First-principles data

Within r²SCAN, MgIn2TiO6 (space group R3) is found to have a highest phonon frequency of 709 cm-1, a highest longitudinal phonon frequency at gamma of 707 cm-1, a mean phonon frequency of 358 cm-1, a Debye temperature of the mean phonon frequency of 686 K, a widest phonon gap of 37 cm-1 and a zero point energy of 66.5 meV/atom.